α-cristobalite SiO$_2$(101) surface with 4.9 single silanol groups per nm², N atom (in C9H23HfN2O; bonded to 2 C and Hf; one of 2 alike) of the adsorbed product of the step O-Hf(NEtMe)3* + iPrOH → O-Hf(NEtMe)2(OiPr)* + HNEtMe (earlier: Hf(NEtMe)4 binds at O-H and loses NEtMe as HNEtMe), coverage 0.61 × 10¹⁴ cm⁻² by HSE06 ΔSCF on r²SCAN+rVV10 geometries (remark: not checked against measurements; the product may have lower forms) => N 1s BE shift with respect to N attached to 2 C and one Hf in gas-phase tetrakis(ethylmethylamino)hafnium -0.13 eV
a free-standing (001) film of 2 cation layers cut from anatase (I41/amd) TiO2, bare by PBEsol on r²SCAN+rVV10 geometries (remark: not checked against measurements) => specific surface energy (mean of both faces) 1.07 J m⁻², vacuum-level difference ΔE$_{vac}$ between the two sides (absolute value) 0.00 eV